{"formula": "B2NP", "sg": "P-4m2, tetragonal", "case": "at 4 GPa", "xc": "PBEsol", "remark": "without LO-TO splitting", "highest zone-center phonon [cm-1]": 989}